DFT results

r2SCAN+rVV10 run on clean InN(10-10), reaction N2H4(g) → N2H3* + H* (dissociative adsorption; N2H3 goes to the In atom and H to the N atom) at two top atoms that face each other across a trough (bare In and bare N), 1.61 nm² cell finished: r(N-In), bond formed, in the product geometry = 2.18 Å, r(H-N), bond formed, in the product geometry = 1.02 Å